Simulation summary

| Formula | Functional | Remark | Reaction energy with each species adsorbed separately [eV] |
|---|---|---|---|
| formation of Al(N(CH3)3)* and H* from AlH(N(CH3)3)* on the (111) face of iridium | r²SCAN+rVV10//rev-vdW-DF2 | this method puts whole depositions too far uphill; a bond is so stretched that an adsorbate may be little more than its pieces | 0.03 |
| reaction RhCp(CO)2* + H* → Rh(CO)2* + CpH* on Rh(111) | r²SCAN+rVV10//rev-vdW-DF2 | this method puts whole depositions too far uphill; the slab's lower magnetic state isn't used | -0.32 |